Calculated properties

Within HSE06, a neutral Vac_S center (next to 3 In) in GaIn3S3Se [Pm] (simulation box of 32 atoms) is found to have a mean radial shift ⟨Δr⟩ of the defect's first neighbours (negative if inward) of -0.029 Å and a displacement d_max of the most displaced host atom of 0.834 Å.

Within r2SCAN, a neutral Ni vacancy in NbRhNi4 [F-43m] (24-atom cell) is found to have a mean radial shift ⟨Δr⟩ of the defect's first neighbours (negative if inward) of -0.091 Å and a displacement d_max of the most displaced host atom of 0.105 Å.

A neutral Mn_Ti center in MnSe8Ti4 [I-4m2] (simulation box of 26 atoms) was studied in PBEsol, where its mean radial shift ⟨Δr⟩ of the defect's first neighbours (negative if inward) equals -0.103 Å and its displacement d_max of the most displaced host atom equals 0.248 Å.

A neutral H vacancy in Sc2CrH6 [Fm-3m] (36-atom cell) was studied in r2SCAN, where its mean radial shift ⟨Δr⟩ of the defect's first neighbours (negative if inward) equals -0.009 Å and its displacement d_max of the most displaced host atom equals 0.058 Å.

Within r2SCAN, a neutral Vac_As center (site 1 of 6) in As6GaIn6P [Imm2] (simulation box of 28 atoms) is found to have a mean radial shift ⟨Δr⟩ of the defect's first neighbours (negative if inward) of -0.137 Å and a displacement d_max of the most displaced host atom of 1.080 Å.

Within r2SCAN, a neutral Ti vacancy in Ti2V3Fe [R-3m] (24-atom cell) is found to have a mean radial shift ⟨Δr⟩ of the defect's first neighbours (negative if inward) of 0.027 Å and a displacement d_max of the most displaced host atom of 0.117 Å.

Within r2SCAN, a neutral Vac_Au center (4-fold site) in Al4Au3MgSr2 [P-4m2] (simulation box of 30 atoms) is found to have a mean radial shift ⟨Δr⟩ of the defect's first neighbours (negative if inward) of 0.212 Å and a displacement d_max of the most displaced host atom of 0.238 Å.

A neutral Vac_Al center (next to 6 Al, 2 Cu and 2 Ir) in Al6CuIrTi [P4mm] (simulation box of 36 atoms) was studied in r2SCAN, where its mean radial shift ⟨Δr⟩ of the defect's first neighbours (negative if inward) equals -0.094 Å and its displacement d_max of the most displaced host atom equals 0.487 Å.